With DFT-r2SCAN, we obtain for RuAl in #221 (stretched along [100] with all other stress components relaxed to a constant 4 GPa hydrostatic pressure, stress and strain in excess of their hydrostatic values) a frequency of the softest non-translational phonon mode in a small supercell under 15% tensile strain (negative values denote imaginary modes) of 2.28 THz. Calculations on Ir in #225 (under (001)[100] shear, all other stress components relaxed) with DFT-r2SCAN (remark: past the first instability in r2SCAN) yield a lowest phonon frequency at 12.2% shear strain (small-supercell wavevectors, translational modes excluded, negative if imaginary) of -0.93 THz. With DFT-r2SCAN, we obtain for TaN in #187 (WC-type phase, compressed in the [2-1-10] direction under uniaxial stress conditions) (remark: past the first instability in r2SCAN) a lowest phonon frequency at 22% compressive strain (small-supercell wavevectors, translational modes excluded, negative if imaginary) of 2.86 THz and a lowest phonon frequency at 22.8% compressive strain (small-supercell wavevectors, translational modes excluded, negative if imaginary) of 2.13 THz. Calculations on CoSi2 in Fm-3m (fluorite-type structure, under a constant hydrostatic pressure of 8 GPa, in tension along [100], other stresses relaxed, stress and strain counted from the hydrostatic state) with DFT-r2SCAN (remark: run without spin, though a magnetic state lies lower at the highest stress) yield a frequency of the softest non-translational phonon mode in a small supercell under 12.5% tensile strain (negative values denote imaginary modes) of -0.55 THz. Calculations on InAs in F-43m (in tension along [100], other stresses relaxed) with DFT-r2SCAN yield a frequency of the softest non-translational phonon mode in a small supercell under 30% tensile strain (negative values denote imaginary modes) of 1.04 THz. Calculations on Cu in #225 (under uniaxial strain perpendicular to (100), in-plane lattice parameters fixed) with DFT-r2SCAN (remark: past the first instability in r2SCAN) yield a frequency of the softest non-translational phonon mode in a small supercell under 18% tensile strain (negative values denote imaginary modes) of 1.30 THz, a frequency of the softest non-translational phonon mode in a small supercell under 21% tensile strain (negative values denote imaginary modes) of 0.81 THz and a frequency of the softest non-translational phonon mode in a small supercell under 27% tensile strain (negative values denote imaginary modes) of -1.21 THz. Calculations on NiAl in #221 (compressive loading in the [111] direction, uniaxial stress state) with DFT-r2SCAN yield a lowest phonon frequency at 8% compressive strain (small-supercell wavevectors, translational modes excluded, negative if imaginary) of 2.57 THz and a lowest phonon frequency at 10% compressive strain (small-supercell wavevectors, translational modes excluded, negative if imaginary) of 1.82 THz. With DFT-r2SCAN, we obtain for TiSi2 in #70 (C54 phase, b < a < c, uniaxial tension along [001], all other stress components relaxed) (remark: past the first instability in r2SCAN) a frequency of the softest non-translational phonon mode in a small supercell under 10% tensile strain (negative values denote imaginary modes) of 1.72 THz and a frequency of the softest non-translational phonon mode in a small supercell under 17.5% tensile strain (negative values denote imaginary modes) of -4.40 THz. With DFT-r2SCAN, we obtain for SiC in #186 (4H phase, compressed in the [0001] direction, lateral and shear stresses relaxed) a lowest phonon frequency at 18% compressive strain (small-supercell wavevectors, translational modes excluded, negative if imaginary) of 4.19 THz, a lowest phonon frequency at 21.5% compressive strain (small-supercell wavevectors, translational modes excluded, negative if imaginary) of 4.47 THz and a lowest phonon frequency at 22% compressive strain (small-supercell wavevectors, translational modes excluded, negative if imaginary) of 4.26 THz. With DFT-r2SCAN, we obtain for Rh in #225 (under hydrostatic tension) (remark: run without spin, though a magnetic state lies lower at the highest stress) a lowest phonon frequency at 6% mean linear strain (small-supercell wavevectors, translational modes excluded, negative if imaginary) of 2.30 THz and a lowest phonon frequency at 8% mean linear strain (small-supercell wavevectors, translational modes excluded, negative if imaginary) of 1.07 THz. With DFT-r2SCAN, we obtain for Al in #225 (uniaxial tension along [100] superimposed on a constant hydrostatic tensile stress of 2 GPa, other stress components relaxed, stress and strain relative to the hydrostatic state) a frequency of the softest non-translational phonon mode in a small supercell under 15% tensile strain (negative values denote imaginary modes) of 1.61 THz and a frequency of the softest non-translational phonon mode in a small supercell under 17.5% tensile strain (negative values denote imaginary modes) of 0.51 THz. Calculations on Pd in #225 (under [110] uniaxial tensile stress) with DFT-r2SCAN (remark: a lower, probably false magnetic state was set aside; run without spin, though a magnetic state lies lower at the highest stress) yield a frequency of the softest non-translational phonon mode in a small supercell under 8.8% tensile strain (negative values denote imaginary modes) of 1.70 THz.